Computed values

Compound; Case; Method; Remark; Work function with the adsorbate [eV]
clean Cu(100); adsorbed product of the step Ti(NMe2)4 → Ti(NMe2)3* + NMe2*, coverage 0.99 per nm²; r²SCAN on r²SCAN+rVV10 geometries; the product may have lower forms; 3.13
clean Ir(111); reacted dicobalt hexacarbonyl tert-butylacetylene (split into C10H9Co2O4 (on Ir), 2 × CO (on Ir) and H (on Ir)), coverage 0.63 per nm²; r²SCAN on r²SCAN+rVV10 geometries; other products may be lower; 5.52